CrMo2N6H6 (space group P63/mcm, no. 193)
functional: r2SCAN+rVV10
density ρ: 4.78 g cm⁻³
cohesive energy (E_coh): 4.41 eV/atom